Task: estimate the PW6B95-D3(BJ)//ωB97X-D3(BJ) result for the gas-phase reaction RuO4 + cyclo[NHSiH2NHSiH2] → RuO3(cyclo[NSiH2NHSiH2])(OH) (second reactant: a molecular model of a silazane ring of two Si; surface modeled: silicon nitride) (remark: not checked against measurements; a structure keeps a stray imaginary mode; a species has a lower, rearranged form).
Answer: reaction enthalpy at 298 K 92.2 kJ/mol

Task: estimate the r2SCAN+rVV10 result for rutile TiO2 with 1 Hf for Ti in 8 formula units ((110) film clamped to the lattice of RuO2, space group Cm, the ideal rutile cell's axes a ≤ b) (remark: this method missed its lab check; functionals disagree on how polar it is; for one orientation of the dopants; the cell is polar, so this may be a frozen ferroelectric's response; its symmetry isn't settled; r2SCAN+rVV10 missed a lab check of how strain shifts anatase's soft mode; undoped rutile TiO2 comes out much too soft).
Answer: soft-mode frequency along a 11 cm-1, soft-mode frequency along b 11 cm-1, soft-mode frequency along c 102 cm-1, soft-mode share of the ionic permittivity along a 0.74, soft-mode share of the ionic permittivity along b 0.74 and soft-mode share of the ionic permittivity along c 0.74

Q: What does r2SCAN-D4//ωB97X-D3(BJ) give for the gas-phase dissociative electron attachment e⁻ + nPrOH → CH3CH2CH2O⁻ + H (parent molecule: 1-propanol) (remark: not checked against measurements)?
A: The thermochemical threshold energy at 0 K is 2.55 eV.

Q: What does HSE06-D3(BJ)//r2SCAN+rVV10 with a ωB97M-V cluster correction give for the etch step (*Si)2(*SiH)Si(NH2) + HF(g) + H2O(g) → (*Si)(*SiH)SiF(NH2) + *SiH + H2O(g) (HF breaking the Si-Si back bond, with H2O as the proton's relay) on Si(100)-(2×1) surface with one NH2 and one H per dimer (all NH2 on the same side of the dimer row) (1.18 nm² cell) (remark: not checked against measurements)?
A: The co-adsorption energy of both molecules before reaction (negative if bound) is -1.24 eV, the reaction energy (from the separated reactants to the separated products) is -0.77 eV and the reaction energy (from the separated reactants to the adsorbed products, before desorption) is -1.10 eV.